Q: What does MACE-MPA-0+D3(BJ) (machine-learned potential) give for monoclinic SnGeSb4Te8 (Cm)?
A: The formation energy is -0.16 eV/atom.

Task: estimate the PBEsol result for tetragonal BiSr2Cs5Sb2 (I4mm) (remark: doubtful: it includes the strain energy of another functional's geometry).
Answer: formation energy -0.57 eV/atom